Compound & Symmetry & System & Theory & Remark & Principal ¹¹⁵In hyperfine value (smallest in size) [MHz] & Principal ¹¹⁵In hyperfine value (middle in size) [MHz] & Principal ¹¹⁵In hyperfine value (largest in size) [MHz] \\
\hline
bixbyite In2O3 & Ia-3 & W on In's site next to a vacancy of In, charge +1, spin 1/2, on the In site with 6 O at a mean 2.18 Å and the In site with 6 O at a mean 2.19 Å, about C1 symmetry, nucleus: In with 6 O at 2.07 to 2.30 Å, 2.3 Å from the atom with the most spin & HSE06 & this charge is never the stable one; the isotropic part lacks core polarization & -144 & -146 & -150 \\